Calculated properties

* ZrHfCN (space group #160): GGA-PBEsol mean density of states in a window of roughly ±0.2 eV centred on EF 0.238 states/eV per atom, Fermi-surface average of vF 8.497 10⁵ m/s
* hafnium orthosilicate (space group #26): r²SCAN average electron effective mass 0.65 m₀